{"compound": "Pt₂Nb₂Ca", "space_group": "Fmmm, orthorhombic", "method": "r2SCAN", "Debye temperature (elastic) [K]": 193.1}